Computed values

At the HSE06 on r²SCAN geometries level, an O atom (bonded to 2 In and 1 Ga; 2.99 Å from the defect) at an O vacancy holding one H (charge +1; as H on metal; the missing O was bonded to 1 Ga and 2 Zn; nearest metals Ga at 1.6 Å, Zn at 2.0 Å, Zn at 2.1 Å, Zn at 3.4 Å and Ga at 3.6 Å) in low-density non-crystalline InGaZnO4 (mass density 5.24 g/cm³) (remark: such values missed their lab check; a learned potential made the glass) shows a ¹⁷O quadrupole coupling C_Q (eQV_zz/h) of 5.19 MHz.